First-principles data

formula, symmetry, theory, remark, result
Au3Pd2, No. 71, HSE12, -, mean density of states in a window of roughly ±0.2 eV centred on EF 0.203 states/eV per atom
HfMo3Zr2C2N4, No. 38, hybrid DFT (HSE06), -, volume per atom 11.1 Å³/atom
BaSrCu3O5, No. 38, DFT (r2SCAN), -, density 5.843 g/cm3; mean NN distance 2.055 Å; unit-cell parameter a 3.667 Å; length of lattice vector b 3.959 Å; c-axis lattice parameter 19.41 Å; Sr–neighbour distance averaged over the 8 closest atoms 2.673 Å
KCu2BiCl6, No. 148, DFT (PBEsol), doubtful, harmonic mean of the directional hole effective masses 2.480 m₀